According to r2SCAN+rVV10, Ta-doped 2H-MoTe2 (P63/mmc) with 3.12% of Mo sites substituted (4.1×10²⁰ cm⁻³) (bulk layered crystal, periodic array of neutral dopants, at the undoped r2SCAN+rVV10 lattice, site symmetry -6m2) (remark: not checked against measurements) has a mean bond distance between the tantalum atom and its first neighbours of 2.763 Å, a distance of Ta from the ideal lattice position of 0.00 Å and an avg. NN bond length of the replaced host atom (undoped) of 2.722 Å.
According to r2SCAN+rVV10, Ta-doped 2H-MoS2 (P63/mmc) with 4.17% of Mo sites substituted (7.7×10²⁰ cm⁻³) (bulk layered crystal, periodic array of neutral dopants, at the undoped r2SCAN+rVV10 lattice, site symmetry -6m2) (remark: not checked against measurements) has a mean bond distance between the tantalum atom and its first neighbours of 2.438 Å, a distance of Ta from the ideal lattice position of 0.00 Å and an avg. NN bond length of the replaced host atom (undoped) of 2.405 Å.
According to DFT (r2SCAN), Ta-doped β-Ga2O3 (C2/m, 2.5% of Ga sites substituted, 9.5×10²⁰ cm⁻³) (periodic array of neutral dopants, site beside 6 O, at the undoped r2SCAN lattice, site symmetry m) (remark: not checked against measurements) has a mean bond distance between the tantalum atom and its first neighbours of 2.052 Å, a shortest nearest-neighbour bond length at the tantalum atom of 1.967 Å, a maximum nearest-neighbour distance of Ta of 2.144 Å, a distance of Ta from the ideal lattice position of 0.04 Å, a total spin moment per impurity of 0.99 μB and an avg. NN bond length of the replaced host atom (undoped) of 1.998 Å.
At the DFT (r2SCAN) level, InGaZnO4 (R3m) doped with tantalum to 7.7×10²⁰ atoms/cm³ (6.25% of the indium sites) (crystal with Ga and Zn in separate layers, periodic array of neutral dopants, at the undoped r2SCAN lattice, site symmetry 3m) (remark: not checked against measurements) shows a mean bond distance between the tantalum atom and its first neighbours of 2.020 Å, a shortest nearest-neighbour bond length at the tantalum atom of 1.988 Å, a maximum nearest-neighbour distance of Ta of 2.051 Å, a distance of Ta from the ideal lattice position of 0.08 Å and an avg. NN bond length of the replaced host atom (undoped) of 2.188 Å.